At the r²SCAN+SOC level, a Hf atom occupying a La lattice site (Hf_La) (site 3 of 3) in monoclinic barium lanthanum antimonide BaLa₅Sb₆ (C2/m, #12) (1 of 15 replaced) shows a near-Fermi-level density of states (DOS, window half-width ≈ 0.4 eV) of 0.350 states/eV per atom.
At the PBEsol level, monoclinic Cu₄Ge₂Si₂Y₃ (Cm, #8) shows a near-Fermi-level density of states (DOS, window half-width ≈ 0.4 eV) of 0.244 states/eV per atom and an E_mix (ref. Y₃Cu₄Si₄ and Y₃Cu₄Ge₄, both Immm) of 0.818 meV atom⁻¹.
According to r²SCAN+D3(BJ), Zr2Cu2GeSiSb2 (P-4m2) has a near-Fermi-level density of states (DOS, window half-width ≈ 0.4 eV) of 0.222 states/eV per atom.
According to rVV10, CoNiPt2Se8 (P1) has a near-Fermi-level density of states (DOS, window half-width ≈ 0.4 eV) of 0.378 states/eV per atom and an E_mix (ref. CoPtSe₄ and NiPtSe₄, both P1) of -4.752 meV atom⁻¹.
At the HSEsol level, tetragonal ordered AuIn₀.₅Al₁.₅ (P4̄m2, #115) shows a near-Fermi-level density of states (DOS, window half-width ≈ 0.4 eV) of 0.251 states/eV per atom.
At the r²SCAN+SOC level, a Pb atom occupying an As lattice site (Pb_As) in tetragonal copper tin arsenide Cu₅SnAs (P4/mmm, #123) (1 of 4 replaced) shows a near-Fermi-level density of states (DOS, window half-width ≈ 0.4 eV) of 0.291 states/eV per atom.
At the BEEF-vdW level, a Si atom occupying a Sn lattice site (Si_Sn) in D019 Fe₃Sn (Si doping level: 16.7%) shows a near-Fermi-level density of states (DOS, window half-width ≈ 0.4 eV) of 0.720 states/eV per atom, a spin polarization ratio near the Fermi energy of -29.16 %, a net spin magnetic moment per cell of 42.11 Bohr magnetons and a maximum local spin moment of 2.447 Bohr magnetons.
According to r²SCAN-L, cubic strontium iron ruthenium oxide Sr₂FeRuO₆ (Fm3̄m, #225) has a near-Fermi-level density of states (DOS, window half-width ≈ 0.4 eV) of 0.330 states/eV per atom, a spin polarization ratio near the Fermi energy of 39.03 %, a maximum local spin moment of 3.556 Bohr magnetons and an E_mix (ref. SrFeO₃ and SrRuO₃, both Pm3̄m) of -15.20 meV atom⁻¹.
At the r2SCAN level, an Al atom occupying a Ga lattice site (Al_Ga) in orthorhombic intermetallic Ir₂Ni₅Ga (Fmmm, #69) (1 of 4 replaced) shows a near-Fermi-level density of states (DOS, window half-width ≈ 0.4 eV) of 1.273 states/eV per atom.
According to HISS, a neutral Ba monovacancy (V_Ba) in tetragonal intermetallic Ba₂Au (I4/mcm, #140) (supercell of 24 atoms) has a near-Fermi-level density of states (DOS, window half-width ≈ 0.4 eV) of 0.765 states/eV per atom.
At the TASK level, hexagonal niobium sulfide NbS (P6̄m2, #187) shows a near-Fermi-level density of states (DOS, window half-width ≈ 0.4 eV) of 0.522 states/eV per atom.
At the HISS level, a Hf atom occupying a Zr lattice site (Hf_Zr) (site 2 of 3) in tetragonal ordered Zr₀.₈₇₅Ti₀.₁₂₅N (P4/mmm, #123) (1 of 14 replaced) shows a near-Fermi-level density of states (DOS, window half-width ≈ 0.4 eV) of 0.272 states/eV per atom.
According to r²SCAN+rVV10, hexagonal intermetallic MgZrNi (P6̄2m, #189) has a near-Fermi-level density of states (DOS, window half-width ≈ 0.4 eV) of 0.806 states/eV per atom.
At the HSE06+D3(BJ) level, NbW3S8 (Pm) shows a near-Fermi-level density of states (DOS, window half-width ≈ 0.4 eV) of 0.200 states/eV per atom.
According to r2SCAN, a neutral Au monovacancy (V_Au) (next to 8 Au and 4 Cu) in tetragonal intermetallic PdAu₆Cu (P4/mmm, #123) (supercell of 32 atoms) has a near-Fermi-level density of states (DOS, window half-width ≈ 0.4 eV) of 0.299 states/eV per atom.
According to r2SCAN, a neutral Ta monovacancy (V_Ta) in tetragonal intermetallic Ta₂Pt₉Ni (P4/mmm, #123) (supercell of 24 atoms) has a near-Fermi-level density of states (DOS, window half-width ≈ 0.4 eV) of 0.757 states/eV per atom, a spin polarization ratio near the Fermi energy of -20.70 %, a net spin magnetic moment per cell of 4.245 Bohr magnetons and a maximum local spin moment of 1.283 Bohr magnetons.
According to r²SCAN+SOC, neutral Al on the Zr site (Al_Zr) in rhombohedral zirconium aluminum nitride Zr₂AlN (R3̄m, #166) (supercell of 52 atoms) has a near-Fermi-level density of states (DOS, window half-width ≈ 0.4 eV) of 0.372 states/eV per atom.
According to r2SCAN, an Ag atom occupying a Nb lattice site (Ag_Nb) (7-fold site) in tetragonal niobium selenide Nb₅Se₄ (I4/m, #87) (1 of 15 replaced) has a near-Fermi-level density of states (DOS, window half-width ≈ 0.4 eV) of 0.457 states/eV per atom.
According to SOGGA, P substituting for Se (site 1 of 7) in Pt4SSe7 (P3m1) (1 in 21) has a near-Fermi-level density of states (DOS, window half-width ≈ 0.4 eV) of 0.242 states/eV per atom.
According to PBEsol, cubic intermetallic TiNbMo₂ (Fm3̄m, #225) has a near-Fermi-level density of states (DOS, window half-width ≈ 0.4 eV) of 1.117 states/eV per atom.
According to r2SCAN, cubic iron molybdenum oxide FeMoO₄ (F4̄3m, #216) has a near-Fermi-level density of states (DOS, window half-width ≈ 0.4 eV) of 0.351 states/eV per atom, a spin polarization ratio near the Fermi energy of -100 % and a maximum local spin moment of 3.502 Bohr magnetons.
According to OFR2, monoclinic rhodium aluminum gallium germanide Rh₂AlGaGe (Cm, #8) has a near-Fermi-level density of states (DOS, window half-width ≈ 0.4 eV) of 0.446 states/eV per atom.
According to PBEsol, a neutral H interstitial in La3GeN (C2/m) (30-atom cell) has a near-Fermi-level density of states (DOS, window half-width ≈ 0.4 eV) of 0.647 states/eV per atom.
At the SOGGA level, a neutral Nb vacancy in TaNb4Si3 (C2/c) (32-atom cell) shows a near-Fermi-level density of states (DOS, window half-width ≈ 0.4 eV) of 0.596 states/eV per atom.